First-principles data

When one Cu solute atom at a top-plane substitutional site of the Ru(101̄5) stepped surface is calculated with rev-vdW-DF2, the height h of Cu above the top atoms of the bare surface is 0.06 Å, the distance of Cu from the ideal lattice position is 0.06 Å, the r(Cu–nearest Ru) is 2.58 Å, the QTAIM charge of Cu is 0.00 e and the largest host-lattice atomic displacement u_max is 0.05 Å. When Cu in place of one Mo atom 1.2 Å below the Si-terminated hexagonal MoSi2(10-11) surface is calculated with rev-vdW-DF2, the height h of Cu above the top atoms of the bare surface is -1.31 Å, the distance of Cu from the ideal lattice position is 0.20 Å, the r(Cu–nearest Si) is 2.47 Å, the QTAIM charge of Cu is -0.10 e and the largest host-lattice atomic displacement u_max is 0.72 Å. When Cu_Rh in the outermost atomic layer of Rh(100) is calculated with rev-vdW-DF2, the height h of Cu above the top atoms of the bare surface is 0.01 Å, the distance of Cu from the ideal lattice position is 0.01 Å, the r(Cu–nearest Rh) is 2.64 Å, the QTAIM charge of Cu is 0.15 e and the largest host-lattice atomic displacement u_max is 0.02 Å. When W(110) with one W atom 2.2 Å below the surface replaced by Cu is calculated with rev-vdW-DF2, the height h of Cu above the top atoms of the bare surface is -2.23 Å, the distance of Cu from the ideal lattice position is 0.06 Å, the r(Cu–nearest W) is 2.72 Å, the QTAIM charge of Cu is -0.20 e and the largest host-lattice atomic displacement u_max is 0.09 Å. When the Si-terminated NiSi₂(111) slab with Cu substituted at one Si site 4.6 Å below the surface is calculated with rev-vdW-DF2, the height h of Cu above the top atoms of the bare surface is -4.62 Å, the distance of Cu from the ideal lattice position is 0.00 Å, the r(Cu–nearest Ni) is 2.46 Å, the r(Cu–nearest Si) is 2.62 Å, the QTAIM charge of Cu is 0.04 e and the largest host-lattice atomic displacement u_max is 0.11 Å. We ran rev-vdW-DF2 on Cu in place of one Sc atom in the top plane of the Sc-terminated ScSi(010) surface (axes c < a < b) and found that its height h of Cu above the top atoms of the bare surface is -0.54 Å, its distance of Cu from the ideal lattice position is 0.54 Å, its r(Cu–nearest Si) is 2.51 Å, its r(Cu–nearest Sc) is 2.79 Å, its QTAIM charge of Cu is -0.11 e and its largest host-lattice atomic displacement u_max is 0.04 Å. We ran rev-vdW-DF2 on Ru/Si-terminated CsCl-type RuSi(110) with one Ru atom replaced by Cu at a depth of 2.2 Å and found that its height h of Cu above the top atoms of the bare surface is -2.18 Å, its distance of Cu from the ideal lattice position is 0.03 Å, its r(Cu–nearest Si) is 2.55 Å, its r(Cu–nearest Ru) is 2.77 Å, its QTAIM charge of Cu is 0.01 e and its largest host-lattice atomic displacement u_max is 0.20 Å. We ran rev-vdW-DF2 on the Si-terminated Mo₃Si(110) slab with Cu substituted at one Si site 3.2 Å below the surface and found that its height h of Cu above the top atoms of the bare surface is -3.23 Å, its distance of Cu from the ideal lattice position is 0.01 Å, its r(Cu–nearest Mo) is 2.64 Å, its QTAIM charge of Cu is -0.41 e and its largest host-lattice atomic displacement u_max is 0.03 Å. When Cu replacing one Si atom at a depth of 3.5 Å in Ni-terminated δ-Ni₂Si(100) (lattice parameters b < a < c) is calculated with rev-vdW-DF2, the height h of Cu above the top atoms of the bare surface is -3.75 Å, the distance of Cu from the ideal lattice position is 0.23 Å, the r(Cu–nearest Ni) is 2.36 Å, the QTAIM charge of Cu is 0.01 e and the largest host-lattice atomic displacement u_max is 0.26 Å. We ran rev-vdW-DF2 on Cu_Si in the topmost plane of tetragonal WSi₂(112) (Si termination) and found that its height h of Cu above the top atoms of the bare surface is 0.06 Å, its distance of Cu from the ideal lattice position is 0.11 Å, its r(Cu–nearest Si) is 2.52 Å, its r(Cu–nearest W) is 2.66 Å, its QTAIM charge of Cu is -0.03 e and its largest host-lattice atomic displacement u_max is 0.14 Å. When Si-terminated MnP-type RhSi(011) with one Si atom replaced by Cu at a depth of 1.4 Å (lattice parameters b < a < c) is calculated with rev-vdW-DF2, the height h of Cu above the top atoms of the bare surface is -1.46 Å, the distance of Cu from the ideal lattice position is 0.08 Å, the r(Cu–nearest Si) is 2.39 Å, the r(Cu–nearest Rh) is 2.51 Å, the QTAIM charge of Cu is 0.03 e and the largest host-lattice atomic displacement u_max is 0.18 Å. We ran rev-vdW-DF2 on Cu in place of one Si atom 1.5 Å below the Si-terminated IrSi(011) surface (axes b < a < c) and found that its height h of Cu above the top atoms of the bare surface is -1.63 Å, its distance of Cu from the ideal lattice position is 0.17 Å, its r(Cu–nearest Si) is 2.47 Å, its r(Cu–nearest Ir) is 2.54 Å, its QTAIM charge of Cu is 0.15 e and its largest host-lattice atomic displacement u_max is 0.23 Å. When Cu in place of one Ni atom in the top plane of the ferromagnetic Ni(111) surface is calculated with rev-vdW-DF2, the height h of Cu above the top atoms of the bare surface is 0.12 Å, the distance of Cu from the ideal lattice position is 0.12 Å, the r(Cu–nearest Ni) is 2.49 Å, the QTAIM charge of Cu is 0.01 e, the change in the slab's magnetic moment is -0.9 μB and the largest host-lattice atomic displacement u_max is 0.02 Å. We ran rev-vdW-DF2 on Cu in place of one Si atom 5.3 Å below the Si-terminated ZrSi2(021) surface (axes c < a < b) and found that its height h of Cu above the top atoms of the bare surface is -5.33 Å, its distance of Cu from the ideal lattice position is 0.04 Å, its r(Cu–nearest Si) is 2.53 Å, its r(Cu–nearest Zr) is 2.85 Å, its QTAIM charge of Cu is -0.37 e and its largest host-lattice atomic displacement u_max is 0.11 Å. We ran rev-vdW-DF2 on the PtSi(011) slab with one Cu atom substituted at the Pt site 1.0 Å below its Si-terminated surface (lattice parameters b < a < c) and found that its height h of Cu above the top atoms of the bare surface is -0.90 Å, its distance of Cu from the ideal lattice position is 0.13 Å, its r(Cu–nearest Si) is 2.41 Å, its r(Cu–nearest Pt) is 2.73 Å, its QTAIM charge of Cu is 0.00 e and its largest host-lattice atomic displacement u_max is 0.12 Å. When Pt(111) with one Pt atom 4.6 Å below the surface replaced by Cu is calculated with rev-vdW-DF2, the height h of Cu above the top atoms of the bare surface is -4.61 Å, the distance of Cu from the ideal lattice position is 0.03 Å, the r(Cu–nearest Pt) is 2.74 Å, the QTAIM charge of Cu is 0.43 e and the largest host-lattice atomic displacement u_max is 0.08 Å. When Cu_Sc in Al₃Sc(111) (Al/Sc-terminated, site depth 0.2 Å) is calculated with rev-vdW-DF2, the height h of Cu above the top atoms of the bare surface is -0.42 Å, the distance of Cu from the ideal lattice position is 0.53 Å, the r(Cu–nearest Al) is 2.56 Å, the QTAIM charge of Cu is -1.00 e and the largest host-lattice atomic displacement u_max is 0.13 Å. When Cu_Si in NiSi(111) (Ni/Si-terminated, site depth 0.3 Å) (lattice parameters b < a < c) is calculated with rev-vdW-DF2, the height h of Cu above the top atoms of the bare surface is -0.17 Å, the distance of Cu from the ideal lattice position is 0.19 Å, the r(Cu–nearest Si) is 2.39 Å, the r(Cu–nearest Ni) is 2.40 Å, the QTAIM charge of Cu is 0.01 e and the largest host-lattice atomic displacement u_max is 0.11 Å. When Cu in place of one Mo atom 3.0 Å below the Mo(100) surface is calculated with rev-vdW-DF2, the height h of Cu above the top atoms of the bare surface is -3.08 Å, the distance of Cu from the ideal lattice position is 0.06 Å, the r(Cu–nearest Mo) is 2.69 Å, the QTAIM charge of Cu is -0.29 e and the largest host-lattice atomic displacement u_max is 0.20 Å. When the RuAl(100) slab with one Cu atom substituted at the Ru site 1.3 Å below its Al-terminated surface is calculated with rev-vdW-DF2, the height h of Cu above the top atoms of the bare surface is -1.43 Å, the distance of Cu from the ideal lattice position is 0.17 Å, the r(Cu–nearest Al) is 2.60 Å, the r(Cu–nearest Ru) is 2.84 Å, the QTAIM charge of Cu is -0.78 e and the largest host-lattice atomic displacement u_max is 0.08 Å. When the NbSi₂(101̄2) slab with one Cu atom substituted at the Nb site 4.1 Å below its Si-terminated surface is calculated with rev-vdW-DF2, the height h of Cu above the top atoms of the bare surface is -4.19 Å, the distance of Cu from the ideal lattice position is 0.10 Å, the r(Cu–nearest Si) is 2.60 Å, the QTAIM charge of Cu is 0.00 e and the largest host-lattice atomic displacement u_max is 0.14 Å.